Calculated properties

Crystal & Symmetry & System & Theory & Calculated E$_{gap}$ [eV] & experiment \\
\hline
monoclinic K$_4$ZnSeS$_2$ & P2$_1$/c & - & HSE06 & 2.88 & - \\
CsPdH3 & Immm & - & DD-r²SCANH with spin-orbit coupling & 4.30 & - \\
tetragonal ordered Mg$_{0.75}$Cd$_{0.25}$Se$_{0.125}$S$_{0.875}$ & I4/mmm & - & r2SCAN & 0.80 & - \\
rhombohedral BiInGe$_2$Te$_6$ & R3 & - & HSE06 & 1.30 & - \\
monoclinic Ba$_3$Be$_4$Si$_4$B$_4$O$_{21}$ & Pc & - & G0W0 with spin-orbit coupling & 9.27 & - \\
LiAlSi & F-43m & - & r2SCAN & 0.31 & - \\
orthorhombic SbSe & Cmce & - & r²SCAN+rVV10 & 0.31 & - \\
monoclinic SbAs$_3$O$_6$ & P2$_1$ & - & HSE06 & 4.96 & - \\
monoclinic LaBi$_5$O$_9$ & Cm & - & HSE06 & 2.13 & - \\
monoclinic Mn$_3$CoB$_4$ & Pm & - & r2SCAN & 0.00 & - \\
orthorhombic IrAlSi & Aea2 & - & DD-r²SCANH with spin-orbit coupling & 0.96 & - \\
orthorhombic B$_4$AsP$_3$ & Pmn2$_1$ & - & HSE06 & 1.68 & - \\
orthorhombic BaYbHf$_2$O$_6$ & Pmn2$_1$ & - & HSE06 & 2.32 & - \\
orthorhombic Cs$_2$Zn$_3$Te$_4$ & Ibam & - & HSE06 & 2.63 & - \\
tetragonal ordered Hg$_{0.5}$Cd$_{0.5}$S & I$\bar{4}$2d & - & HSE06 & 1.25 & - \\
ZnMnS2 & Pna21 & - & HSE06 & 3.67 & - \\
MgZnS2 & P-4m2 & - & HSE06 & 3.81 & - \\
BaSc2Te4 & Pnma & - & r2SCAN & 0.73 & - \\
Cs5TlSc2(BO3)4 & P-3m1 & - & r2SCAN & 3.46 & - \\
rhombohedral CdIn$_3$AsSe$_4$ & R3m & - & HSEsol & 1.69 & - \\
monoclinic Li$_2$ScZrSb$_8$O$_{15}$N & C2 & - & HSE06 & 3.10 & - \\
Ge15Si3Se28S8 & C2 & - & HSEsol & 2.66 & - \\
Sn2TeSe & Pmc21 & - & HSE06 & 0.83 & - \\
Sn2Te3 & R-3m & - & rev-vdW-DF2 & 0.00 & - \\
GaN & - & - & GW (G0W0@r²SCAN) & 3.50 & band gap 3.44 eV (hexagonal, 298 K) \\
NH4AlGeO4 & Pna21 & - & HSE06 & 5.86 & - \\
monoclinic CsRb$_5$BaSi$_8$O$_{20}$ & Cm & - & r2SCAN & 4.76 & - \\
Ag2GaAlO4 & P-3m1 & - & HSE06 & 2.42 & - \\
orthorhombic Cs$_3$CuGeTe$_4$ & P2$_1$2$_1$2$_1$ & - & HSE06 & 1.61 & - \\
cubic Zn$_7$CoTe$_8$ & F$\bar{4}$3m & - & HSE06 & 2.08 & - \\
rhombohedral Sc$_2$Pt$_3$Zn$_{14}$ & R$\bar{3}$m & ISPIN = 1 & r2SCAN & 0.00 & - \\
rhombohedral Sc$_2$Al$_4$WO$_{12}$ & R$\bar{3}$ & - & HSE06 & 4.37 & - \\